Computed values

The (110) surface of Ag3Cu7 in Pmmm (8.1 Å film) was studied in r2SCAN meta-GGA, where its ⟨d$_{NN}$⟩ equals 2.505 angstrom and its min. internuclear distance equals 2.394 angstrom.

Within r2SCAN meta-GGA, the (11-20) surface of CsHgBiF6 in P312 (6.2 Å film) is found to have a ⟨d$_{NN}$⟩ of 2.163 angstrom, a geometric slab thickness excluding atomic radii of 4.919 angstrom and a min. internuclear distance of 1.985 angstrom.

The (110) facet of cubic PuRu in Pm$\bar{3}$m (11.7 Å thick) was studied in DFT (PBEsol) (remark: doubtful), where its ⟨d$_{NN}$⟩ equals 2.773 angstrom, its geometric slab thickness excluding atomic radii equals 9.617 angstrom and its min. internuclear distance equals 2.625 angstrom.

A (110) film of MnFe3PtPd (about 8 Å thick (on the ordered crystal's own axes), with Ti for the outermost Mn) was studied in DFT (PBEsol) (remark: doubtful), where its ⟨d$_{NN}$⟩ equals 2.484 angstrom, its z$_{max}$ − z$_{min}$ of the atomic positions equals 6.776 angstrom and its d$_{NN}$ between a substituted site and the rest of the film equals 2.532 angstrom.

Within r2SCAN meta-GGA, the (10-10) surface of MgS in P63mc (10.4 Å film) is found to have a ⟨d$_{NN}$⟩ of 2.362 angstrom, a geometric slab thickness excluding atomic radii of 10.10 angstrom and a min. internuclear distance of 2.257 angstrom.

The (110) facet of orthorhombic Al$_{2}$SSe$_{2}$ in Imm2 (10.8 Å thick) was studied in HSE06 hybrid DFT, where its ⟨d$_{NN}$⟩ equals 2.250 angstrom, its geometric slab thickness excluding atomic radii equals 9.885 angstrom and its min. internuclear distance equals 2.147 angstrom.

The (100) facet of tetragonal magnesium selenate (MgSeO$_{4}$) in I$\bar{4}$ (10.8 Å thick) was studied in DFT (PBEsol), where its ⟨d$_{NN}$⟩ equals 1.698 angstrom, its geometric slab thickness excluding atomic radii equals 9.993 angstrom and its min. internuclear distance equals 1.601 angstrom.

The (10$\bar{1}$1) facet of hexagonal PdAg$_{3}$ in P6$_{3}$/mmc (10.1 Å thick) was studied in r2SCAN meta-GGA, where its ⟨d$_{NN}$⟩ equals 2.784 angstrom, its geometric slab thickness excluding atomic radii equals 9.472 angstrom and its min. internuclear distance equals 2.709 angstrom.

The (001) facet of monoclinic Mg$_{4}$Co in C2/c (15.6 Å thick) was studied in DFT (PBEsol), where its ⟨d$_{NN}$⟩ equals 2.519 angstrom, its geometric slab thickness excluding atomic radii equals 14.41 angstrom and its min. internuclear distance equals 2.257 angstrom.

The (010) surface of W2CoNi in C2/m (8.3 Å film) was studied in DFT (PBEsol), where its ⟨d$_{NN}$⟩ equals 2.483 angstrom, its geometric slab thickness excluding atomic radii equals 6.688 angstrom and its min. internuclear distance equals 2.428 angstrom.

Within HSE06 hybrid DFT, the (101) facet of scheelite-type scandium vanadate (4.4 Å thick) is found to have a ⟨d$_{NN}$⟩ of 1.745 angstrom, a geometric slab thickness excluding atomic radii of 4.004 angstrom and a min. internuclear distance of 1.650 angstrom.

The (11$\bar{2}$0) facet of hexagonal CaPtP in P6$_{3}$/mmc (4.0 Å thick) was studied in r2SCAN meta-GGA, where its ⟨d$_{NN}$⟩ equals 2.462 angstrom, its geometric slab thickness excluding atomic radii equals 2.698 angstrom and its min. internuclear distance equals 2.251 angstrom.

The (110) facet of tetragonal Y$_{5}$PdCu$_{4}$ in P4/mmm (9.7 Å thick) was studied in r2SCAN meta-GGA, where its ⟨d$_{NN}$⟩ equals 2.821 angstrom, its geometric slab thickness excluding atomic radii equals 7.594 angstrom and its min. internuclear distance equals 2.799 angstrom.

The (100) facet of monoclinic Co$_{2}$PtNi$_{8}$ in C2/m (12.3 Å thick) was studied in r2SCAN meta-GGA, where its ⟨d$_{NN}$⟩ equals 2.417 angstrom, its geometric slab thickness excluding atomic radii equals 11.56 angstrom and its min. internuclear distance equals 2.348 angstrom.

The (100) facet of tetragonal Ba$_{2}$Ag$_{2}$CoO$_{2}$Se$_{2}$ in I4/mmm (4.0 Å thick) was studied in DFT (PBEsol), where its ⟨d$_{NN}$⟩ equals 2.344 angstrom, its geometric slab thickness excluding atomic radii equals 4.789 angstrom and its min. internuclear distance equals 2.015 angstrom.

The (11$\bar{2}$0) facet of rhombohedral Ba$_{2}$PtCu in R3m (4.4 Å thick) was studied in r2SCAN meta-GGA, where its ⟨d$_{NN}$⟩ equals 2.742 angstrom, its geometric slab thickness excluding atomic radii equals 2.842 angstrom and its min. internuclear distance equals 2.447 angstrom.

The (110) facet of tetragonal AgCu$_{7}$ in P4/mmm (7.4 Å thick) was studied in r2SCAN meta-GGA, where its ⟨d$_{NN}$⟩ equals 2.475 angstrom, its geometric slab thickness excluding atomic radii equals 6.157 angstrom and its min. internuclear distance equals 2.434 angstrom.

Within r2SCAN meta-GGA, the (10$\bar{1}$1) facet of hexagonal YNi$_{6}$Ge$_{6}$ in P6/mmm (7.7 Å thick) is found to have a ⟨d$_{NN}$⟩ of 2.430 angstrom, a geometric slab thickness excluding atomic radii of 6.435 angstrom and a min. internuclear distance of 2.339 angstrom.

Within r2SCAN meta-GGA, the (100) facet of tetragonal Ti$_{5}$In$_{2}$Bi in I4/mmm (6.3 Å thick) is found to have a ⟨d$_{NN}$⟩ of 2.884 angstrom, a geometric slab thickness excluding atomic radii of 4.543 angstrom and a min. internuclear distance of 2.805 angstrom.

Within DFT (PBEsol), the (11$\bar{2}$0) facet of hexagonal BaAgBi in P6$_{3}$/mmc (4.9 Å thick) is found to have a ⟨d$_{NN}$⟩ of 2.949 angstrom, a geometric slab thickness excluding atomic radii of 2.712 angstrom and a min. internuclear distance of 2.782 angstrom.

Within r2SCAN meta-GGA, the (10$\bar{1}$0) facet of hexagonal Ti$_{3}$Co$_{2}$Cu$_{3}$ in P$\bar{6}$2m (5.6 Å thick) is found to have a ⟨d$_{NN}$⟩ of 2.418 angstrom, a geometric slab thickness excluding atomic radii of 4.258 angstrom and a min. internuclear distance of 2.322 angstrom.

Within r2SCAN meta-GGA, the (10$\bar{1}$0) facet of rhombohedral Mg$_{4}$IrRh$_{3}$ in R$\bar{3}$m (3.8 Å thick) is found to have a ⟨d$_{NN}$⟩ of 2.532 angstrom, a geometric slab thickness excluding atomic radii of 3.596 angstrom and a min. internuclear distance of 2.486 angstrom.

A (10$\bar{1}$0)-oriented film of Zr$_{6}$Ga$_{2}$Al (roughly 13 angstroms thick, using the ordered phase's crystallographic axes, outermost gallium atoms replaced by silicon) was studied in DFT (PBEsol), where its ⟨d$_{NN}$⟩ equals 2.758 angstrom, its z$_{max}$ − z$_{min}$ of the atomic positions equals 11.02 angstrom and its d$_{NN}$ between a substituted site and the rest of the film equals 2.718 angstrom.

A (100)-oriented film of Ir$_{4}$Al (slab thickness ca. 9 Å, Miller indices {310} in the underlying cubic lattice, Pt substitution at the outermost Ir positions) was studied in DFT (PBEsol), where its ⟨d$_{NN}$⟩ equals 2.607 angstrom, its z$_{max}$ − z$_{min}$ of the atomic positions equals 8.218 angstrom and its d$_{NN}$ between a substituted site and the rest of the film equals 2.545 angstrom.